Computed values

Compound  Symmetry  Case  Theory  Remark  Result
two-dimensional SnTe monolayer with the SnS-type lattice  -  at +4% strain along the zigzag axis with the other axis held, uniform polarization reversal at fixed lattice, at the transition state  r²SCAN+rVV10  not checked against measurements  shortest Sn-Te distance (Sn with 5 neighbors) 2.89 Å; longest Sn-Te distance (Sn with 5 neighbors) 3.53 Å
monoclinic HfO2  P21/c  V_O–Sn_Hf pair, ground-state configuration in each charge state  HSE06  the supercell may bias an open shell's anisotropy; not checked against measurements  slope of the formation energy with tensile biaxial strain in the (001) plane (charge -1, Fermi level at the valence band top) -101 meV/%; slope of the formation energy with tensile strain under uniaxial stress along [100] (charge -1, Fermi level at the valence band top) -58 meV/%